[PBE+D3(BJ)] ordered KI0.75Cl0.25 (space group Pm-3m) (remark: doubtful: it includes the strain energy of another functional's geometry): energy of mixing from KCl and KI in the Fm-3m structure = 35.59 meV/atom